Computed values

When K2BaNiV2O8 (space group P-3m1) is calculated with r2SCAN+rVV10 (remark: the magnetic order is undecided), the net spin moment is 0.1 μB/atom. We ran r²SCAN on ordered Ta0.75Nb0.25C (space group Cmmm) and found that its formation energy is -0.7 eV per atom. We ran HSE06 on Mg4TiN4 (space group P-1) and found that its calculated Eg is 2.8 eV. We ran r2SCAN, for the best-conducting or the mean polarisation on ScWC2 (space group P63/mmc) (wavelength: 633, thickness: 10) (remark: above a zero of ε1 at 1.06 eV that is too damped to count) and found that its lowest plasmon energy for the electric field along the most conductive direction or averaged over directions is 17.12 eV. When YAu2Si2 (space group I4/mmm) (spin-orbit: if heavy) is calculated with Eliashberg theory (on r2SCAN's linear response, with PBEsol's spin-orbit correction), the superconducting transition temperature from isotropic Eliashberg theory is 0.3 K, the anisotropic Eliashberg Tc (r2SCAN, with any spin-orbit correction) is 0.4 K, the electron-phonon coupling constant λ is 0.43, the Allen-Dynes logarithmic average frequency ωln (r2SCAN, any SOC correction included) is 12.5 meV, the Sommerfeld constant from r2SCAN with any spin-orbit coupling correction included is 4.34 mJ/(mol K²) and the clean-limit London penetration depth (r2SCAN, with any spin-orbit correction) is 48 nm. We ran HSE06 on Li3Y3Te2O12 (space group Ia-3d) and found that its calculated Eg is 5.6 eV. When WMoO6 (space group Pc) is calculated with r2SCAN+U, the net spin moment is 0.0 μB/atom. When Li5Ca2Mg5C6P6 (space group P3m1) is calculated with r²SCAN, the net spin moment is 0.0 μB/atom. When PtSi2S6 (space group P-31m) is calculated with TASK, the calculated Eg is 2.1 eV. We ran HSE06 on Na3In2Hf4N8F (space group P3m1) and found that its largest eigenvalue of the κl tensor at room temperature (HSE06 + BTE) is 13.63 W m⁻¹ K⁻¹. We ran r2SCAN+rVV10 on ε-Ag3Sn and found that its net spin moment is 0.0 μB/atom. In the lab, V2O5 (Pmmn) shows a density of 3.35 g/cm³ (298 K). In the lab, V2O5 (orthorhombic, Pmmn) shows a cohesive energy of 3802 kJ/mol, or 5.629 eV per atom (atomization energy at 0 K). When vanadium(V) oxide (V2O5) (space group P4/n) is calculated with r2SCAN+rVV10, the crystallographic density Dx is 3.58 g/cm^3, the E_hull (compound itself excluded from the hull) is -62 meV/atom and the cohesion energy is 5.95 eV per atom.